First-principles data

PBE+D3(BJ) gives trigonal InNaBr₄ [P3m1, #156] (-1.5% [11-20] uniaxial strain) a mean lateral strain ε_lat of 0.542 %. LDA (VWN) predicts that cubic indium monosulfide [F-43m, #216] (under 1.5 GPa) has an electronic density of states near the Fermi level (within about 0.2 eV) of 0.595 states/eV per atom and an average vF of 4.559 10⁵ m/s. GGA-PBEsol predicts that rhombohedral SnGeSTe [R3m, #160] has an elastic stiffness constant C33 of 51.39 GPa, an elastic stiffness constant C44 of 33.60 GPa, a polycrystalline Poisson's ratio ν (Hill average) of 0.238, a vL (polycrystal) of 3.761 km/s, a polycrystalline shear wave velocity of 2.206 km/s and a Debye temperature from elastic wave velocities of 245.5 K. GGA-PBE predicts that Hf2Nb3 [Fmmm] (-0.75% biaxial strain in the (100) plane) has a volume per atom of 20 Å^3/atom. GGA-PBE gives a sheet of In2SeS (+1.5% biaxial strain in its plane) a CBM effective mass of 0.20 m_e. GGA-PBE gives LuCu2InO4 [P-3m1] a CBM effective mass of 0.47 m_e. r²SCAN gives orthorhombic BiLi₂SbS₄ [Pmma, #51] a volume per atom of 21 Å^3/atom. GGA-PBE predicts that rock-salt titanium monoboride has a density ρ of 4.189 g/cm3, an average nearest-neighbour interatomic distance of 2.266 angstrom, a lattice constant a of 4.531 angstrom and a ⟨dNN⟩ (B site, 6-fold coordination) of 2.266 angstrom. Experimentally, TiB (Pnma) has a density of 4.57 g/cm³. LDA predicts that rhombohedral Zn₄CdCuO₆ [R3, #146] has a volume per atom of 12 Å^3/atom. GGA-PBEsol predicts that trigonal InGaCu₂O₄ [P-3m1, #164] (remark: without LO-TO splitting) has a highest optical phonon frequency at Γ of 724 1/cm. r²SCAN predicts that monoclinic ZnMg₂O₃ [C2/m, #12] (ordered, space group C2/m, 50% unlike pairs) has a formation enthalpy of -2.5 eV/atom. LAK predicts that rhombohedral Hg₅STe₄ [R3m, #160] (remark: doubtful: it includes the strain energy of another functional's geometry) has a formation enthalpy of 0.0 eV/atom. SevenNet-0 (machine-learned potential) predicts that KLiWCl6 [F-43m] (remark: without LO-TO splitting) has a highest optical phonon frequency at Γ of 325 1/cm. PBE+U gives orthorhombic EuSb₂Nb₂O₉ [Cmc2₁, #36] a formation enthalpy of -2.7 eV/atom. MS2 gives orthorhombic Pt₂CoHf₂Si₄ [Imm2, #44] an electronic density of states near the Fermi level (within about 0.2 eV) of 0.525 states/eV per atom. GGA-PBEsol gives monoclinic NbGa₂SbO₈ [Cm, #8] a formation enthalpy of -2.0 eV/atom. PBE+D3(BJ) gives trigonal GeSiP₂ [P3m1, #156] (remark: doubtful) a CBM effective mass of 0.34 m_e. GGA-PBEsol gives B2 cobalt aluminide an electronic density of states near the Fermi level (within about 0.2 eV) of 0.407 states/eV per atom, an average vF of 2.910 10⁵ m/s, a GH of 117.7 GPa, a Hill-averaged Young's modulus of 294.1 GPa, an elastic stiffness constant C11 of 301.4 GPa and an elastic stiffness constant C12 of 142.1 GPa. As measured, it has a Young's modulus of 300 GPa (B2, 250 K). GGA-PBE predicts that orthorhombic Sn₃HfO₈ [Immm, #71] has a CBM effective mass of 0.26 m_e. GGA-PBEsol predicts that Al2TaNbO8 [Cm] (remark: doubtful: it includes the strain energy of another functional's geometry) has a formation enthalpy of -3.0 eV/atom. GGA-PBEsol predicts that Al2AsSb [Pmn21] (on the lattice of Ga2AsSb) has a GH of 33.45 GPa, a Hill-averaged Young's modulus of 85.87 GPa, a polycrystalline Poisson's ratio ν (Hill average) of 0.283, a vL (polycrystal) of 5.212 km/s and a polycrystalline shear wave velocity of 2.865 km/s. LDA predicts that trigonal CuGe₂SnO₅ [P3m1, #156] ((0001) plane strained biaxially by +1%) has an electronic density of states near the Fermi level (within about 0.2 eV) of 0.262 states/eV per atom, an electron spin polarization in an energy window around EF of -48.26 % and a largest local spin magnetic moment μ_spin of 0.163 μB. rev-vdW-DF2 gives orthorhombic Tl₂ClI [Amm2, #38] ((001) plane strained biaxially by -0.8%) an elastic strain energy of 0.701 meV per atom and an avg. in-plane stress (+ = tension) of -0.355 GPa. PBEsol+D3(BJ) predicts that WMoTe4 [P-6m2] (remark: doubtful) has a low-frequency dielectric constant of 20. GGA-PBE predicts that monoclinic W₄Ta [C2/m, #12] ((001) plane strained biaxially by -2.4%) has a volume per atom of 16 Å^3/atom. GGA-PBEsol gives manganese aluminum boride MAB phase [Cmmm, #65] a magnetic moment per atom of 0.1 μB per atom. SevenNet-l3i5 (machine-learned potential) gives TiReSi [P-62m] a volume per atom of 14 Å^3/atom. HSE06@PBE predicts that KBr [Pm-3m] (at 2 GPa) has a calculated energy gap of 5.6 eV. When KBr (phase not stated) at ambient pressure is measured, the band gap is 7.5 eV (50 K). PET-OMAD-S (machine-learned potential) predicts that Li3Pb [Fm-3m] has a compression modulus of 26 GPa. LDA+U gives a nanosheet of MoCrO₆ a directional harmonic mean hole mass ⟨1/mh*⟩⁻¹ of 1.057 m_e. GGA-PBE predicts that Tm2NiSi3 [P6/mmm] has a lattice constant a of 7.895 angstrom and a unit-cell edge length c of 3.973 angstrom. GGA-PBEsol predicts that Ga2PAs [P3m1] has a volume per atom of 21 Å^3/atom.